{"formula": "CsTa(PO4)2", "sg": "C2/m, #12", "xc": "r2SCAN", "net magnetization [Bohr magnetons per atom]": 0.00}
{"formula": "Ba3Ti2Tc2O11", "sg": "Cmm2, #35", "xc": "r2SCAN+U", "net magnetization [Bohr magnetons per atom]": 0.00}
{"formula": "Na2BaMg2Ge2", "sg": "R-3m, #166", "xc": "PBE", "net magnetization [Bohr magnetons per atom]": 0.00}
{"formula": "LaCo2", "sg": "R3m", "xc": "r2SCAN", "net magnetization [Bohr magnetons per atom]": 0.02}
{"formula": "CsMoCl4", "sg": "Cmcm, #63", "xc": "r2SCAN+U", "net magnetization [Bohr magnetons per atom]": 0.00}
{"formula": "Sr3FeSbO7", "sg": "I4mm, #107", "xc": "r2SCAN+U", "net magnetization [Bohr magnetons per atom]": 0.00}
{"formula": "CsMgF3", "sg": "Pm-3m", "xc": "r2SCAN+rVV10", "net magnetization [Bohr magnetons per atom]": 0.00}
{"formula": "TiIBr2", "sg": "Cmcm, #63", "xc": "r2SCAN+D4", "remark": "the magnetic order is undecided", "net magnetization [Bohr magnetons per atom]": 0.25}
{"formula": "Li2SiAs2", "sg": "Ibam", "xc": "r2SCAN", "net magnetization [Bohr magnetons per atom]": 0.00}
{"formula": "DySBr", "sg": "R-3m, #166", "xc": "PBE", "remark": "4f moments left out", "net magnetization [Bohr magnetons per atom]": 0.00}
{"formula": "GdPdPt", "sg": "Pnma, #62", "xc": "r2SCAN", "remark": "the magnetic order is undecided", "net magnetization [Bohr magnetons per atom]": 0.00}
{"formula": "LaEuO2Se", "sg": "I4mm", "xc": "r2SCAN", "net magnetization [Bohr magnetons per atom]": 1.20}